Calculated properties

At the HSE level, interstitial C near the interface of SiO2 on the polar faces of 4H-SiC (4.2 Å into the 4H-SiC from interface 1, the Si face, (0001), of 4H-SiC against SiO2, bonded to 1 C + 2 Si at charge +2, bonded to 1 C + 3 Si at charge -2) (remark: one site in one model; a lower state of another sort isn't counted; this method missed its lab check) shows an optical transition level for charge +1 → 0 above E$_{V}$ of 4H-SiC of 2.04 eV, a Franck-Condon relaxation energy in charge state 0 after the vertical transition from +1 of 0.53 eV, an optical transition level for charge 0 → +1 above E$_{V}$ of 4H-SiC of 1.03 eV, a Franck-Condon relaxation energy in charge state +1 after the vertical transition from 0 of 0.49 eV and a total mass-weighted displacement, +1/0 of 1.0 amu^½ Å.